Simulation summary

Sn₂SrTe₃ in P3̄m1 / r2SCAN+rVV10 / shear modulus: 26.1 GPa / elastic modulus (E): 65.0 GPa / Poisson's ratio ν: 0.25 / D_calc: 5.79 g/cc / bulk modulus: 42.5 GPa / universal anisotropy: 2.2
P in Pmna / r2SCAN+rVV10 / average P Bader charge: 0.00 e
AgMgPtY in F4̄3m / DFT (r2SCAN) / nearest-neighbour bond length d(Mg–Pt): 2.95 angstrom / nearest-neighbour bond length d(Y–Ag): 2.95 angstrom / nearest-neighbour bond length d(Y–Pt): 2.95 angstrom
CrO₂ in Pnma / r2SCAN+U / net spin moment: 0.67 μ_B/atom [expt.: CrO2 (phase not stated): saturation moment per atom 0.64 μB (10 K)]